Simulation summary

## (CH3)3CNH2 on the (0001) surface of ruthenium
detailed balance with unit sticking on optB88-vdW//rev-vdW-DF2 results
remark: the same calculation in rev-vdW-DF2 missed its lab check on binding energies
log10 of the desorption rate constant in s⁻¹ (200 °C): 1.9
log10 of the desorption rate constant in s⁻¹ (300 °C): 4.5
log10 of the desorption rate constant in s⁻¹ (400 °C): 6.3

## PF3 on the (110) surface of molybdenum
detailed balance with unit sticking on r²SCAN+rVV10//rev-vdW-DF2 results
remark: the same calculation in rev-vdW-DF2 missed its lab check on binding energies
log10 of the desorption rate constant in s⁻¹ (200 °C): -2.8
log10 of the desorption rate constant in s⁻¹ (300 °C): 0.5
log10 of the desorption rate constant in s⁻¹ (400 °C): 2.8

## Al(Me-amd)Cl2 adsorbed on Al-terminated θ-CuAl2(001), Me-amd: N,N'-dimethylacetamidinate
detailed balance with unit sticking on optB88-vdW//rev-vdW-DF2 results
remark: the same calculation in rev-vdW-DF2 missed its lab check on binding energies
log10 of the desorption rate constant in s⁻¹ (200 °C): 0.5
log10 of the desorption rate constant in s⁻¹ (300 °C): 4.1
log10 of the desorption rate constant in s⁻¹ (400 °C): 6.7

## CH3Br adsorbed on Si-terminated TaSi2(10-12)
detailed balance with unit sticking on rev-vdW-DF2 results
remark: this method missed its lab check on binding energies
log10 of the desorption rate constant in s⁻¹ (200 °C): 11.1
log10 of the desorption rate constant in s⁻¹ (300 °C): 11.7
log10 of the desorption rate constant in s⁻¹ (400 °C): 12.2

## atomic F adsorbed on Si-terminated CoSi2(111)
detailed balance with unit sticking on optB88-vdW//rev-vdW-DF2 results
remark: the same calculation in rev-vdW-DF2 missed its lab check on binding energies
log10 of the desorption rate constant in s⁻¹ (200 °C): -37.8
log10 of the desorption rate constant in s⁻¹ (300 °C): -28.7
log10 of the desorption rate constant in s⁻¹ (400 °C): -22.3

## Ir(EtCp)(CO)2 adsorbed on Ir(111)
detailed balance with unit sticking on rev-vdW-DF2 results
remark: this method missed its lab check on binding energies
log10 of the desorption rate constant in s⁻¹ (200 °C): -19.4
log10 of the desorption rate constant in s⁻¹ (300 °C): -12.6
log10 of the desorption rate constant in s⁻¹ (400 °C): -7.9

## CO on the (111) surface of platinum
detailed balance with unit sticking on RPBE//rev-vdW-DF2 results
remark: the same calculation in rev-vdW-DF2 missed its lab check on binding energies
log10 of the desorption rate constant in s⁻¹ (200 °C): 1.8
log10 of the desorption rate constant in s⁻¹ (300 °C): 4.2
log10 of the desorption rate constant in s⁻¹ (400 °C): 6.0

## SiH3OC(CH3)(CHC(CH3)(O)) adsorbate on the Si-terminated IrSi(011) slab (bulk lattice constants b < a < c)
detailed balance with unit sticking on rev-vdW-DF2 results
remark: this method missed its lab check on binding energies; a lower, chelated state may have been missed
log10 of the desorption rate constant in s⁻¹ (200 °C): 0.3
log10 of the desorption rate constant in s⁻¹ (300 °C): 3.6
log10 of the desorption rate constant in s⁻¹ (400 °C): 5.9